Computed values

At the r²SCAN+rVV10 level, the reaction B-C + H2O → B-OH + H-C of one molecule with one B-C bond in amorphous SiBCN network in which 8% of the atoms are hydrogen (simulation cell Si28B24N54C8H10) (at one 1.64 Å bond picked for a low transition state and for a low product, with the attacked B bonded to 1 N and 2 C, and the leaving C to 2 B and 2 Si at angles of 91°, 117° and 121° to the bond) (remark: this method missed its lab check on reaction energies; the glass is a bond-switching model; this glass's gap and easiest reactions may be those of defects; the molecule splits at another bond first) shows a ΔG_rxn (25 °C, each gas at 1 bar) of -1.94 eV, a ΔG_rxn (400 °C, each gas at 1 bar) of -1.28 eV and a ΔG_rxn (900 °C, each gas at 1 bar) of -0.42 eV.
At the r²SCAN+rVV10 level, the reaction Si-N + HF → Si-F + H-N of one molecule with one Si-N bond in amorphous Hf2Si2O5N2 (at one 1.71 Å bond picked for a low transition state, with the attacked Si bonded to 1 O and 3 N, and the leaving N to 1 Si and 2 Hf at angles of 122° and 130° to the bond) (remark: this method missed its lab check on reaction energies; a learned potential made the glass; the search is unsure in glasses with a metal; the molecule splits at another bond first; the attacked bond doesn't fully break) shows a ΔG_rxn (25 °C, each gas at 1 bar) of -0.58 eV, a ΔG_rxn (400 °C, each gas at 1 bar) of 0.00 eV and a ΔG_rxn (900 °C, each gas at 1 bar) of 0.75 eV.
At the r²SCAN+rVV10 level, the reaction Si-CH3 + HCl → Si-Cl + CH4 of one molecule with one Si-CH3 bond in carbon-doped oxide (SiCOH) with two CH3 for every three Si (amorphous Si27C18O45H54 model) (at one 1.84 Å bond picked for a low transition state, with the attacked Si bonded to 3 O and 1 C, and the leaving C to 3 H and 1 Si at angles of 109°, 112° and 112° to the bond) (remark: this method missed its lab check on reaction energies; the glass is a bond-switching model) shows a ΔG of reaction with the byproduct outgassed at 25 °C, 1 bar per gas of -1.02 eV, a ΔG of reaction with the byproduct outgassed at 400 °C, 1 bar per gas of -0.97 eV and a ΔG of reaction with the byproduct outgassed at 900 °C, 1 bar per gas of -0.89 eV.
At the r²SCAN+rVV10 level, the reaction Si-H + HF → Si-F + H2 of one molecule with one Si-H bond in hydrogenated amorphous silicon-carbon alloy (a-SiC:H) with 42 at.% H (model composition Si40C44H60) (at one 1.49 Å bond picked for a low transition state, with the attacked Si bonded to H at 1.49, C at 1.85, C at 1.93 and C at 1.97 Å, and the leaving H to 1 Si) (remark: this method missed its lab check on reaction energies; the glass is a bond-switching model) shows a ΔG of reaction with the byproduct outgassed at 25 °C, 1 bar per gas of -1.46 eV, a ΔG of reaction with the byproduct outgassed at 400 °C, 1 bar per gas of -1.39 eV and a ΔG of reaction with the byproduct outgassed at 900 °C, 1 bar per gas of -1.31 eV.
At the r²SCAN+rVV10 level, the reaction Hf-O + HCl → Hf-Cl + H-O of one molecule with one Hf-O bond in HfSiO4 in the amorphous state (at one 2.11 Å bond picked as typical, with the attacked Hf bonded to 6 O, and the leaving O to 1 Si and 2 Hf at angles of 92° and 135° to the bond) (remark: this method missed its lab check on reaction energies; a learned potential made the glass; other bonds change too; the search is unsure in glasses with a metal; the attacked bond doesn't fully break) shows a ΔG_rxn (25 °C, each gas at 1 bar) of 1.35 eV, a ΔG_rxn (400 °C, each gas at 1 bar) of 1.97 eV and a ΔG_rxn (900 °C, each gas at 1 bar) of 2.77 eV.
At the r²SCAN+rVV10 level, the reaction Si-O + HF → Si-F + H-O of one molecule with one Si-O bond in Si4O5N2 in the amorphous state (at one 1.64 Å bond picked for a low transition state, with the attacked Si bonded to 3 O and 1 N, and the leaving O to 2 Si at an angle of 125° to the bond) (remark: this method missed its lab check on reaction energies; a learned potential made the glass; the attacked bond doesn't fully break) shows a ΔG_rxn (25 °C, each gas at 1 bar) of 0.02 eV, a ΔG_rxn (400 °C, each gas at 1 bar) of 0.60 eV and a ΔG_rxn (900 °C, each gas at 1 bar) of 1.34 eV.
At the r²SCAN+rVV10 level, the reaction Si-CH3 + HCl → Si-Cl + CH4 of one molecule with one Si-CH3 bond in amorphous organosilicate dielectric (SiCOH) containing one -CH3 group per silicon atom (simulated as Si22C22O33H66) (at one 1.84 Å bond picked as typical, with the attacked Si bonded to 3 O and 1 C, and the leaving C to 3 H and 1 Si at angles of 111°, 111° and 111° to the bond) (remark: this method missed its lab check on reaction energies; the glass is a bond-switching model) shows a ΔG of reaction with the byproduct outgassed at 25 °C, 1 bar per gas of -1.01 eV, a ΔG of reaction with the byproduct outgassed at 400 °C, 1 bar per gas of -0.98 eV and a ΔG of reaction with the byproduct outgassed at 900 °C, 1 bar per gas of -0.90 eV.
At the r²SCAN+rVV10 level, the reaction Si-H + NH3 → Si-NH2 + H2 of one molecule with one Si-H bond in hydrogenated amorphous silicon carbonitride (SiCN:H) with 21% H (modelled as Si46N32C26H28) (at one 1.49 Å bond picked as typical, with the attacked Si bonded to 1 H, 1 N and 2 C, and the leaving H to 1 Si) (remark: this method missed its lab check on reaction energies; the glass is a bond-switching model; other bonds change too; this glass's gap and easiest reactions may be those of defects) shows a ΔG of reaction with the byproduct outgassed at 25 °C, 1 bar per gas of -0.14 eV, a ΔG of reaction with the byproduct outgassed at 400 °C, 1 bar per gas of -0.03 eV and a ΔG of reaction with the byproduct outgassed at 900 °C, 1 bar per gas of 0.06 eV.
At the r²SCAN+rVV10 level, the reaction Si-O + H2O → Si-OH + H-O of one molecule with one Si-O bond in a-SiO2 with OH:Si = 1:6 (Si36O75H6 cell) (at one 1.62 Å bond picked as typical, with the attacked Si bonded to 4 O, and the leaving O to 2 Si at an angle of 131° to the bond) (remark: this method missed its lab check on reaction energies; the glass is a bond-switching model) shows a ΔG_rxn (25 °C, each gas at 1 bar) of 0.96 eV, a ΔG_rxn (400 °C, each gas at 1 bar) of 1.57 eV and a ΔG_rxn (900 °C, each gas at 1 bar) of 2.35 eV.
At the r²SCAN+rVV10 level, the reaction Si-CH3 + NH3 → Si-NH2 + CH4 of one molecule with one Si-CH3 bond in a-SiCN:H with 39 at.% H (modeled as Si36N22C28H54) (at one 1.87 Å bond picked as typical, with the attacked Si bonded to 1 N and 3 C, and the leaving C to 3 H and 1 Si at angles of 105°, 113° and 116° to the bond) (remark: this method missed its lab check on reaction energies; the glass is a bond-switching model) shows a ΔG of reaction with the byproduct outgassed at 25 °C, 1 bar per gas of -0.78 eV, a ΔG of reaction with the byproduct outgassed at 400 °C, 1 bar per gas of -0.74 eV and a ΔG of reaction with the byproduct outgassed at 900 °C, 1 bar per gas of -0.67 eV.